DFT results

According to r²SCAN (on a learned potential's structure, mesh ang: 32), the Σ3 twist (110) molybdenum grain boundary with an impurity O atom occupying interstice 1 has a grain boundary segregation energy per defect of -1.53 eV.
According to PET-MAD (a learned potential), the Ru grain boundary on (21-30) with interstitial hole 1 occupied by O has a grain boundary segregation energy per defect of -1.69 eV and a grain-boundary free volume of 0.366 Å.
According to HSE06 (on a learned potential's structure, coarse mesh), a Σ5(310) molybdenum grain boundary with the atom at its most crowded site removed has a grain boundary segregation energy per defect of -3.38 eV and a grain boundary excess energy of 2.10 J/m2.